DFT results

Calculations on the (11-23) surface of Au4In3Sb3 (P3m1) with DFT (r2SCAN) yield a surface energy γ of 0.53 J m-2.

Calculations on orthorhombic N₁₀Ti₉(0 1 0) (Cmmm) with DFT (r2SCAN) yield a work function φ of 2.65 eV.

With hybrid DFT (HSE06), we obtain for orthorhombic Al₃N₄Sc (Amm2) an average volume per atom of 11.4 Å^3/atom.

Calculations on the (001) surface of MoGaAl (I41md) with DFT (r2SCAN) yield a surface energy γ of 1.68 J m-2.